Simulation summary

Within DFT (r2SCAN), Pt3Ga5Ge (C2/c) is found to have an occupation n_5d per Pt atom of 8.9, a normalized first moment of the occupied Pt 5d projected density of states about EF of -4.09 eV, an occupation n_4s per Ga atom of 1.1, a normalized first moment of the occupied Ga 4s projected density of states about EF of -6.83 eV, an occupation n_4p per Ga atom of 2.0 and a normalized first moment of the occupied Ga 4p projected density of states about EF of -4.12 eV.
AlTe (Fmm2, #42) was studied in r2SCAN+rVV10, where its occupation n_3p per Al atom equals 1.9, its occupation n_5s per Te atom equals 1.7, its mean energy of the filled tellurium 5s states measured from the valence band edge equals -11.49 eV, its occupation n_5p per Te atom equals 4.3 and its mean energy of the filled tellurium 5p states measured from the valence band edge equals -3.00 eV.
Ti4RuIr3 (Fmmm, #69) was studied in DFT (r2SCAN), where its occupation n_3d per Ti atom equals 2.8, its normalized first moment of the occupied Ti 3d projected density of states about EF equals -3.05 eV, its occupation n_4d per Ru atom equals 7.4, its normalized first moment of the occupied Ru 4d projected density of states about EF equals -3.06 eV, its occupation n_5d per Ir atom equals 8.0 and its normalized first moment of the occupied Ir 5d projected density of states about EF equals -3.89 eV.
Within DFT (r2SCAN), LiBaUN3 (P21/m) is found to have an occupation n_2p per N atom of 4.0 and a mean energy of the filled nitrogen 2p states measured from the valence band edge of -2.10 eV.